DFT results

half-Heusler ZrIrSb; the relaxation of a second structure type (r2SCAN); Eg (DFT, PbFCl-type) 0.00 eV
LiPtBi (F-43m, no. 216); the relaxation of a second structure type (r2SCAN); Eg (DFT, PbFCl-type) 0.00 eV